DFT results

Formula; Method; Remark; Result; experimental value
cubic C (111) with a Ti2AlN (0001) overlayer; r²SCAN+rVV10 with HSE06 band edges; this method failed a lab check: a barrier's change between two metals on one substrate; "n-type barrier height 4.31 eV; p-type barrier height 0.991 eV"; -
Pt (111)/paratellurite-type TeO2 (100) interface; r²SCAN+rVV10 with HSE06 band edges; -; n-type barrier height 2.44 eV; -
LiZnN (110) with a Cd (10-10) overlayer; r²SCAN+rVV10 with HSE06 band edges; this method failed a lab check: a barrier's change between two metals on one substrate; "n-type barrier height 0.587 eV; p-type barrier height 1.31 eV"; -
AlSb (100) with a ScPt3 (100) overlayer; r²SCAN+rVV10 with HSE06 band edges; this method failed a lab check: a barrier's change between two metals on one substrate; "n-type barrier height 1.31 eV; p-type barrier height 0.245 eV"; -
tetragonal ZrO2 (001) with a Ni (100) overlayer; r²SCAN+rVV10 with HSE06 band edges; this method failed a lab check: a barrier's change between two metals on one substrate; "n-type barrier height 1.26 eV; p-type barrier height 4.43 eV"; Ni on ZrO2: Schottky barrier for electrons 3.2 eV (ALD film on (100) Si, internal photoemission), Schottky barrier for holes 3.76 eV (single crystal, (001) face, yttria-stabilised substrate, 0.5 monolayer Al at interface, XPS)
hexagonal CdSe (11-20) with a ZrN (100) overlayer; r²SCAN+rVV10 with HSE06 band edges; this method failed a lab check: a barrier's change between two metals on one substrate; "n-type barrier height -0.265 eV; p-type barrier height 1.72 eV"; -
monolayer InSe on VSe2; r²SCAN+rVV10 with HSE06 band edges; this method failed a lab check: a barrier's change between two contacts, against spectra; "n-type barrier height 1.05 eV; p-type barrier height 1.36 eV"; -
Fm-3m Al(110) on P213 ZrOS(110); r²SCAN+rVV10 with HSE06 band edges; this method failed a lab check: a barrier's change between two metals on one substrate; "n-type barrier height 0.772 eV; p-type barrier height 2.71 eV"; -